DFT results

[PBEsol+D3] rhombohedral Si7CGe6 in R3, neutral O interstitial, 28-atom cell, chemical potentials of the pure elements (remark: doubtful: it includes the strain energy of another functional's geometry): defect formation energy = -2.12 eV
[PBEsol] orthorhombic Cu5Pt2Co2 in Imm2: density of states within about 0.4 eV of the Fermi level = 0.828 states/eV per atom, spin polarisation near the Fermi level = -59.85 %, largest spin moment on one atom = 1.741 μB, energy of mixing from Co4Cu5 and Pt4Cu5 in the I4/mmm structure = -28.41 meV/atom